## ScAuAg (space group P4/nmm), (100) face, slab thickness = 3.5 Å
optB88-vdW results
electron work function: 4.36 eV

## ScZr2Zn6, (10-10) film, about 13 Å thick ({11-20} on the underlying hexagonal axes), with In for the outermost Zn
r²SCAN results
electron work function: 4.44 eV

## Ti5Ru4Rh (space group P4/mmm), (101) face, slab thickness = 12.0 Å
r2SCAN+SOC results
electron work function: 3.65 eV

## Pt3Ag (space group R-3m), (11-20) surface, 4.1 Å film
HISS results
electron work function: 4.79 eV

## WMo2O8 (space group P-3m1), nanosheet, 2L
HSE results
electron work function: 6.03 eV

## Y2ScTe2 (space group P4/mbm), (101) face, slab thickness = 12.4 Å
HSE results
electron work function: 3.24 eV

## RuNi2Al3 (space group P4/mmm), (101) face, slab thickness = 11.2 Å
r²SCAN results
electron work function: 4.47 eV

## LaIn3Bi2 (space group C2/c), (001) face, slab thickness = 13.8 Å
WC results
electron work function: 3.92 eV

## Pd8Si2S (space group C2/m), (110) face, slab thickness = 3.8 Å
HSE results
electron work function: 4.63 eV

## MgZr3Pt2PdAl2 (space group Amm2), (010) face, slab thickness = 18.6 Å
r2SCAN+SOC results
electron work function: 3.88 eV

## Au8Sb, thin film exposing the (110) face, ~13 Å thick
HSE results
electron work function: 4.88 eV

## TaSSe, As substituting for S (As(S)) in a sheet, 1/12 substitution
r²SCAN results
remark: doubtful
electron work function: 5.77 eV

## Y3PtPd2In3 (space group P-62m), (10-10) face, slab thickness = 19.7 Å
r²SCAN results
electron work function: 3.38 eV

## Pd8AuSn6 (space group R-3), (11-20) surface, 7.8 Å film
GGA-PBEsol results
electron work function: 4.52 eV

## Ca4PdIn (space group C2/c), (001) face, slab thickness = 11.2 Å
r²SCAN results
electron work function: 2.90 eV

## BaAgGa3 (space group I4mm), (100) face, slab thickness = 9.0 Å
r2SCAN+D3(BJ)-ATM results
electron work function: 3.38 eV

## Ca4In2O (space group I4_1/amd), (001) face, slab thickness = 13.7 Å
r²SCAN results
electron work function: 3.20 eV

## Sc2SbBi (space group Pbcm), (010) face, slab thickness = 10.8 Å
optB88-vdW results
electron work function: 4.57 eV

## Au5Ag4Al (space group P4/mmm), (110) face, slab thickness = 4.2 Å
r²SCAN results
electron work function: 4.69 eV

## Fe3Ga2 (space group R-3m), (10-11) face, slab thickness = 12.5 Å
GGA-PBEsol results
electron work function: 4.43 eV

## HfTiN2 (space group R-3m), (11-20) face, slab thickness = 9.3 Å
GGA-PBEsol results
electron work function: 3.03 eV

## MgAuIn, thin film exposing the (110) face, approx. thickness 9 Å, Ag instead of the outermost Au
GGA-PBEsol results
electron work function: 4.10 eV

## Sc2HfNiCu2Al3 (space group Amm2), (010) surface, 6.0 Å film
GGA-PBEsol results
electron work function: 3.53 eV

## NbIr, thin film exposing the (001) face, approx. thickness 10 Å, Ta instead of the outermost Nb
GGA-PBEsol results
electron work function: 4.33 eV